DFT results

1. FrCsPb₂F₆ (Fm3̄m), -2.4% biaxial strain in the (111) plane: DFT (PBEsol) (remark: without LO-TO splitting) maximum zone-center phonon frequency (no LO-TO splitting) 428 1/cm
2. LiCsGeF<sub>6</sub> (P312): DFT (r2SCAN) electron effective mass 0.62 m0
3. hexagonal boron nitride, -2.4% biaxial strain in the (0001) plane: GFN1-xTB (tight binding) elastic strain energy 38.48 meV atom⁻¹, avg. in-plane stress (+ = tension) -29.18 GPa
4. Al<sub>3</sub>Ga<sub>2</sub>O<sub>8</sub> (C2/m), +2% biaxial strain in the (010) plane, other dimensions held: hybrid DFT (HSE06) calculated band gap E<sub>g</sub> 0.00 eV